compound	space group	theory	wavelength at the reflectance minimum [nm]	reflectivity at the dip [%]
orthorhombic Y3Zn4Ga4	Immm	r2SCAN meta-GGA	720	53
orthorhombic Ti2TaC3	Pnma	r2SCAN meta-GGA	740	32
tetragonal Sc2Au2Sn	P4/mbm	r2SCAN meta-GGA	540	57
monoclinic La6AuSe5	C2/m	r2SCAN+rVV10	510	16
orthorhombic SrMg6Ni6	Immm	r2SCAN meta-GGA	490	45
tetragonal Sr2La4Sb3O2	I4/mmm	r2SCAN+rVV10	630	22
rhombohedral copper indium telluride	R3m	r2SCAN+rVV10	620	31
orthorhombic InSe2	Cmcm	r2SCAN meta-GGA	570	31
cubic NbFe4Ir	F-43m	r2SCAN meta-GGA	400	50
cubic MgRh2Sb	Fm-3m	r2SCAN meta-GGA	470	38
La2Ni4GaSb3	P-4m2	r2SCAN meta-GGA	690	42
ZrNbAl4	F-43m	r2SCAN meta-GGA	730	48
TaV4W3	Pmmm	r2SCAN meta-GGA	410	52
monoclinic SrLa5P6	C2/m	r2SCAN+rVV10	410	26
tetragonal Hf2Ni9As	P4/mmm	r2SCAN meta-GGA	500	51
orthorhombic ZrRh	Cmcm	r2SCAN meta-GGA	410	47